- CoPt2Ni4 (R3m), (11-20) surface, 6.5 Å film: r²SCAN near-Fermi-level density of states (DOS, window half-width ≈ 0.2 eV) 0.794 states/eV per atom, spin polarization P close to the Fermi level -62.20 %, maximum spin magnetic moment on a single atom 2.160 μB
- Nb2WMo (P4/mmm), (110) surface, 6.8 Å film: PBEsol near-Fermi-level density of states (DOS, window half-width ≈ 0.2 eV) 1.093 states/eV per atom